crystal, system, functional, remark, transition level above valence band of GaN (0/-1) [eV], transition level above valence band of GaN (-1/-2) [eV]
a Ga vacancy with added H near the interface of SiO2 on the polar faces of GaN, "3.3 Å into the GaN from interface 1, the Ga face, (0001), of GaN against SiO2", TASK, one site in one model; the same calculation in HSE06 missed its lab check, 0.47, 0.78